An In atom (neighbours O at 2.06, 2.07, 2.11, 2.16 and 2.33 Å; nearest metal In at 3.02 Å; 4.61 Å from the defect) at an O vacancy holding one H (charge 0; as H on metal; the missing O was bonded to 1 In, 1 Ga and 1 Zn; nearest metals Zn at 1.7 Å, Ga at 1.8 Å, In at 2.3 Å, Zn at 3.4 Å and Zn at 3.5 Å) in amorphous oxide with a metal composition of In:Ga:Zn = 5:1:6 was studied in LAK on r2SCAN geometries (remark: not checked against measurements; a learned potential made the glass; it may ionize in a larger cell; the isotropic part lacks core polarization; this form is never the stable one in HSE06), where its isotropic hyperfine parameter a for In-115 equals 46.1 MHz, its ¹¹⁵In hyperfine interaction along the principal axis of weakest coupling equals 45.3 MHz, its A_mid(¹¹⁵In) (hyperfine principal value of intermediate magnitude) equals 45.8 MHz and its principal ¹¹⁵In hyperfine coupling constant of greatest magnitude equals 47.2 MHz. Within r²SCAN, an In atom (neighbours O at 2.01, 2.07, 2.10 and 2.11 Å; nearest metal Zn at 3.02 Å; 4.81 Å from the defect) at an O vacancy holding one H (charge 0; as H on metal; the missing O was bonded to 2 In and 2 Zn; nearest metals Zn at 1.8 Å, Zn at 2.0 Å, Ga at 3.3 Å, In at 3.3 Å and In at 3.4 Å) in low-density non-crystalline InGaZnO4 (mass density 5.24 g/cm³) (remark: not checked against measurements; a learned potential made the glass; it may ionize in a larger cell; this method's Ga and In couplings were 30 to 70% too small in two measured radicals; the isotropic part lacks core polarization; this form is never the stable one in HSE06) is found to have an isotropic hyperfine parameter a for In-115 of 72.1 MHz, a ¹¹⁵In hyperfine interaction along the principal axis of weakest coupling of 71.4 MHz, an A_mid(¹¹⁵In) (hyperfine principal value of intermediate magnitude) of 71.6 MHz and a principal ¹¹⁵In hyperfine coupling constant of greatest magnitude of 73.4 MHz.